r2SCAN meta-GGA predicts that Ag_Mg in half-Heusler MgNiSb (1 out of 8) has a mean density of states in a window of roughly ±0.4 eV centred on E_F of 0.479 states/eV per atom. mBEEF predicts that Zr2Ti3NbN6 (space group Pmm2) has a mean density of states in a window of roughly ±0.4 eV centred on E_F of 0.418 states/eV per atom. r2SCAN meta-GGA gives CaPt2 (space group P6_3/mmc) a mean density of states in a window of roughly ±0.4 eV centred on E_F of 0.505 states/eV per atom. DFT-LDA predicts that MoSi3C4 (space group Pmm2) has a mean density of states in a window of roughly ±0.4 eV centred on E_F of 0.304 states/eV per atom. DFT-LDA gives Vac_Bi^{0} in Zr6TiBi2 (space group P31m) (calculated in a cell of 27 atoms) a mean density of states in a window of roughly ±0.4 eV centred on E_F of 0.976 states/eV per atom. HSE12 gives Rh_Co (11-fold site) in FeCo2Ge2 (space group Pmma) (1 out of 12) a mean density of states in a window of roughly ±0.4 eV centred on E_F of 0.195 states/eV per atom, a spin polarisation in the vicinity of the Fermi level of 22.61 %, a total magnetization of the cell of 33.09 μB and a maximum local spin moment of 3.235 μB. DFT (PBEsol) gives a neutral Ni-on-As antisite in SrNi4SbAs2 (space group P4/mmm) (32-atom cell) a mean density of states in a window of roughly ±0.4 eV centred on E_F of 0.777 states/eV per atom. BEEF-vdW predicts that Hf_Ti in ZrTiTa2N4 (space group Pmm2) (1 out of 4) has a mean density of states in a window of roughly ±0.4 eV centred on E_F of 0.365 states/eV per atom. HSE06 hybrid DFT predicts that a neutral V vacancy in V2MoFe (space group P4/mmm) (32-atom cell) has a mean density of states in a window of roughly ±0.4 eV centred on E_F of 0.390 states/eV per atom. rev-vdW-DF2 predicts that H_N in WC-type tantalum nitride (x_H = 25%) has a mean density of states in a window of roughly ±0.4 eV centred on E_F of 0.342 states/eV per atom. AM05 gives Ta2MoZnGa (space group Pmc2_1) a mean density of states in a window of roughly ±0.4 eV centred on E_F of 0.371 states/eV per atom. DFT (PBEsol) gives V substituting for Ge in Sc5Ge3 (space group P63/mcm) (1 in 12) a mean density of states in a window of roughly ±0.4 eV centred on E_F of 0.787 states/eV per atom, a spin polarisation in the vicinity of the Fermi level of -6.59 %, a total magnetization of the cell of 2.732 μB and a maximum local spin moment of 1.801 μB. r2SCAN meta-GGA predicts that HfNiZn11 (space group P-1) has a mean density of states in a window of roughly ±0.4 eV centred on E_F of 0.297 states/eV per atom. rev-vdW-DF2 gives Zr_Y in Y2Co3Ge (space group R-3m) (1 out of 8) a mean density of states in a window of roughly ±0.4 eV centred on E_F of 1.061 states/eV per atom. r2SCAN meta-GGA gives Fe_Rh^{0} in FeRh2Al3 (space group P4/mmm) (calculated in a cell of 24 atoms) (remark: doubtful) a mean density of states in a window of roughly ±0.4 eV centred on E_F of 0.355 states/eV per atom, a spin polarisation in the vicinity of the Fermi level of -33.66 %, a total magnetization of the cell of 3.582 μB and a maximum local spin moment of 2.412 μB. r²SCAN+rVV10 predicts that Vac_Ce^{0} (20-fold site) in CeNiB4 (space group I4/mmm) (calculated in a cell of 24 atoms) has a mean density of states in a window of roughly ±0.4 eV centred on E_F of 0.705 states/eV per atom. DFT (PBEsol) gives Cu_Y^{0} (12-fold site) in Y5AgCu2 (space group I4/mcm) (calculated in a cell of 32 atoms) a mean density of states in a window of roughly ±0.4 eV centred on E_F of 1.143 states/eV per atom. r2SCAN meta-GGA predicts that Vac_Sr^{0} (12-fold site) in Sr6RhGa2 (space group P31m) (calculated in a cell of 27 atoms) has a mean density of states in a window of roughly ±0.4 eV centred on E_F of 0.661 states/eV per atom. optB88-vdW gives Au3Ag7Sn (space group P3m1) a mean density of states in a window of roughly ±0.4 eV centred on E_F of 0.290 states/eV per atom. DFT (PBEsol) gives Vac_Au^{0} in Ta3Nb2Au (space group P4/mmm) (calculated in a cell of 24 atoms) a mean density of states in a window of roughly ±0.4 eV centred on E_F of 0.986 states/eV per atom. r2SCAN meta-GGA predicts that CuInHfO4 (space group Pmc2_1) has a mean density of states in a window of roughly ±0.4 eV centred on E_F of 0.200 states/eV per atom. BEEF-vdW predicts that Al_i^{0} in Ba2MgZn3Al4 (space group P-4m2) (calculated in a cell of 30 atoms) has a mean density of states in a window of roughly ±0.4 eV centred on E_F of 0.416 states/eV per atom. r2SCAN meta-GGA gives Ni substituting for Cr in W3Cr (space group Fm-3m) (1 in 8) a mean density of states in a window of roughly ±0.4 eV centred on E_F of 0.551 states/eV per atom. HLE17 gives Y5Bi4Sb (space group Immm) a mean density of states in a window of roughly ±0.4 eV centred on E_F of 0.133 states/eV per atom.